At the rev-vdW-DF2//r2SCAN+rVV10 level, the reaction O-H* + ReF6 → O-ReF5* + HF (first ligand exchange) on alpha-cristobalite SiO$_{2}$ (101) surface, single silanol coverage 4.9 /nm² (1.63 nm² cell) (remark: not checked against measurements) shows an adsorption energy before reaction (negative if bound) of -0.27 eV, a reaction energy (from the separated reactants to the separated products) of -0.28 eV, a reaction energy (from the separated reactants to the separated products, at the best site found) of -0.35 eV, a reaction energy (from the separated reactants to the adsorbed products, before desorption) of -0.09 eV and a desorption energy of the gaseous product of -0.19 eV.